First-principles data

CoCuSn6 (No. 148) | PBEsol | lattice constant a: 6.063 Å | lattice constant c: 17.01 Å | density: 7.679 g/cm³ | mean distance to the nearest neighbour: 2.500 Å | shortest distance between two atoms: 2.484 Å